Simulation summary

* hexagonal Sr3Ca2Pb3 (P6_3/mcm): r2SCAN meta-GGA computed band gap 0.00 eV
* orthorhombic K3PtO4 (Pnnm): r2SCAN meta-GGA computed band gap 0.93 eV